First-principles data

When the Ga_Si defect (site 1 of 6) in PtSi3As2 [P1] (sublattice concentration 1/18) is calculated with HSE06, the calculated maximum bandgap in the neighbourhood of the Fermi energy is 0.539 eV and the calculated HOMO-LUMO energy gap ΔE_HL is 0.000 eV. When the V_Cl× defect in Cs2UO2Cl4 [C2/m] (36-atom supercell) is calculated with r2SCAN50 (remark: doubtful: the run may have ended in a false, metastable or unconverged electronic or spin state), the calculated maximum bandgap in the neighbourhood of the Fermi energy is 3.873 eV, the calculated HOMO-LUMO energy gap ΔE_HL is 3.873 eV and the maximum site-projected spin moment is 0.732 μB. We ran PBEsol on the V_Se× defect in Cs2SeS2 [Cmc2_1] (40-atom supercell) and found that its calculated maximum bandgap in the neighbourhood of the Fermi energy is 0.864 eV and its calculated HOMO-LUMO energy gap ΔE_HL is 0.864 eV. We ran LDA on the V_Mn× defect in KMnCl3 (potassium manganese chloride) [P-1] (30-atom supercell) and found that its calculated maximum bandgap in the neighbourhood of the Fermi energy is 0.494 eV and its calculated HOMO-LUMO energy gap ΔE_HL is 0.395 eV. We ran HSE06 on the S_Se defect (site 1 of 2) in a sheet of ReSeTe (sublattice concentration 1/12) and found that its calculated maximum bandgap in the neighbourhood of the Fermi energy is 1.717 eV and its calculated HOMO-LUMO energy gap ΔE_HL is 1.717 eV. When MgZnSiO4 [C2/m] is calculated with HSE06, the calculated maximum bandgap in the neighbourhood of the Fermi energy is 5.208 eV and the calculated HOMO-LUMO energy gap ΔE_HL is 5.208 eV. We ran PBEsol on the Cu_Mg defect in K2Mg2AsBi [P4mm] (sublattice concentration 1/8) and found that its calculated maximum bandgap in the neighbourhood of the Fermi energy is 0.323 eV and its calculated HOMO-LUMO energy gap ΔE_HL is 0.000 eV. When the Te_Br defect in a sheet of YFBr2 (sublattice concentration 1/18) is calculated with HSE06, the calculated maximum bandgap in the neighbourhood of the Fermi energy is 1.988 eV, the calculated HOMO-LUMO energy gap ΔE_HL is 1.988 eV, the total magnetic moment per cell is 1 μB and the maximum site-projected spin moment is 0.669 μB.